formula	symmetry	system	functional	result
Ag3SO4	Fm-3m	-	DFT-r2SCAN	theoretical band gap 3.03 eV
Na4Ag2MnCl8	I4/mmm	gap: HSE06, wavelength: 589, thickness: 500	r²SCAN+rVV10 with independent particles and HSE06's gap	spread of the onset of absorption between polarisations 0.81 eV; absorption coefficient at 589 nm 0.00 per μm; limiting solar efficiency of a film 500 nm thick 0.0 %; electronic permittivity by independent particles 3.08; Abbe number 35.0
Zr2Cd3	I4/mmm	-	DFT-r2SCAN	bulk modulus 85 GPa
pyrochlore lanthanum stannate	-	point defect Va_O	the study of a defect in HSE06 (with r²SCAN's lattice and size correction)	defect's donor level by HSE06, below the conduction-band bottom 1.53 eV; distance of the anion vacancy's deepest level from a band edge, by HSE06 1.53 eV